compound, symmetry, case, method, remark, result
HfO2, Pca2_1, "substitutional Si impurity at the Hf site (Si_Hf), net spin moment: 1 μB for charge +1, 0 μB for charge 0", r²SCAN, this method missed its lab check, (+/0) thermodynamic transition level above the valence band edge 0.28 eV; (+/0) thermodynamic transition level below the conduction band edge 4.65 eV
4H-SiC, P6_3mc, "vacancy-P pair (V_C–P_C), both defect sites at hexagonal (h) C positions, net magnetization 1 μB in charge state 0 and 0 μB in charge state -1", r²SCAN, one charge is never the lowest (negative U); this method missed its lab check, (0/−) thermodynamic transition level above the valence band edge 1.78 eV; (0/−) thermodynamic transition level below the conduction band edge 0.82 eV